FrNa2Cu3P2 in R-3m | LDA | calculated widest gap near the Fermi level 0.378 eV | calculated gap between filled and empty levels 0.378 eV
CaMgAuAl in C2/m, (110) surface, slab thickness = 8.1 Å | TASK | work function 3.74 eV
FeCoPt2 in I4/mmm, (100) surface, 7.5 Å film | HSE | calculated band gap 0.00 eV
In3Al2N3P2 in Cm, (010) surface, slab thickness = 7.2 Å | r2SCAN+rVV10 | electron affinity 4.14 eV